Computed values

| Formula | System | Theory | Remark | ⁷³Ge Fermi contact hyperfine interaction [MHz] | b(⁷³Ge) (hyperfine tensor with A∥ = a + 2b) [MHz] |
|---|---|---|---|---|---|
| tetragonal GeO₂ | Sb–vacancy complex (Sb_Ge–V_Ge), charge -2, spin 1/2, about C1 symmetry, nucleus: Ge with 6 O at 1.74 to 1.96 Å, 1.91 Å from the atom with the most spin | hybrid DFT (HSE06) | the isotropic part lacks core polarization | 10.8 | 0.26 |
| Ge | Ti in an interstitial position, at the measured lattice, charge +1, spin 3/2, about Td symmetry, nucleus: Ge with 4 Ge at 2.45 Å, 6.19 Å from the atom with the most spin, mean of 12 alike | DD-PBE0 on HSE06 geometries | the isotropic part lacks core polarization | -1.76 | -0.05 |
| bixbyite Y₂O₃ | Ge–vacancy complex (Ge_Y–V_Y), charge -1, spin 1/2, on the Y site with 6 O at a mean 2.28 Å and the Y site with 6 O at a mean 2.28 Å, about C1 symmetry, nucleus: Ge with 4 O at 1.76 to 1.81 Å, part of the defect, 2.85 Å from the atom with the most spin | hybrid DFT (HSE06) | this charge is never the stable one; the isotropic part lacks core polarization | 1.74 | 0.07 |
| zinc blende SiGe | Si-site Cd, an ordered alloy, charge -1, spin 1/2, about Cs symmetry, nucleus: Ge with 4 Si at 2.39 to 2.40 Å, 3.79 Å from the atom with the most spin | PBEsol on HSE06 geometries | sensitive to the k-mesh; the isotropic part lacks core polarization | -5.24 | -1.63 |